vdW-DF2 predicts that NaBaCoH6 (F-43m) (+3.38% shear deformation between [110] and [001]) has a strain-induced change in total energy of 0.469 meV per atom and a shear stress τ of 0.340 GPa.
EAM (force field) predicts that TaTiW4 (C2/m) (+0.8% uniaxial strain parallel to [010]) has a strain-induced change in total energy of 0.879 meV per atom and a uniaxial stress (tension positive) of 2.139 GPa.
DFT (PBEsol) predicts that okayamalite (Ca2B2SiO7) (+1% uniaxial strain parallel to [100]) has a strain-induced change in total energy of 0.762 meV per atom and a uniaxial stress (tension positive) of 2.493 GPa.
r2SCAN+rVV10+SOC gives Li4UO5 (I4/m) (+2.25% biaxial strain in the (001) plane) a strain-induced change in total energy of 4.877 meV per atom and an average in-plane stress (tensile positive) of 3.320 GPa.
SevenNet-0 (machine-learned potential) predicts that CaV2O6 (C2/m) (+1.2% biaxial strain in the (001) plane) (remark: doubtful: it relaxed to a cell whose proportions differ from the given one's by over 8%) has a strain-induced change in total energy of 0.988 meV per atom and an average in-plane stress (tensile positive) of 0.810 GPa.
rVV10 gives laitakarite (Bi4Se3) (R-3m) (-1.2% uniaxial strain along [11-20]) a strain-induced change in total energy of 0.494 meV per atom and a uniaxial stress (tension positive) of -0.479 GPa.
MACE-MPA-0 (machine-learned potential) gives anatase TiO2 (I41/amd) (+2.25% shear strain between [001] and [100]) a strain-induced change in total energy of 0.988 meV per atom and a shear stress τ of 1.193 GPa.
r2SCAN+D3(BJ) predicts that Sb3S3O2 (I4/mmm) (biaxially strained by -1.5% in the (001) plane) has a strain-induced change in total energy of 6.453 meV per atom and an average in-plane stress (tensile positive) of -3.685 GPa.